{"formula": "CW2", "sg": "P-31m, trigonal", "case": "Fe solute, rich limits set by the pure elements or spontaneous vacancies, ignoring other compounds", "xc": "PBEsol on r2SCAN geometries", "remark": "the same calculation in r2SCAN missed its lab check", "equilibrium activation energy for diffusion by the W vacancy mechanism, relative to its most stable site (W-rich limit) [eV]": 4.36, "Q (V_W mechanism, equilibrium, C-rich, from the most stable site) [eV]": 4.25}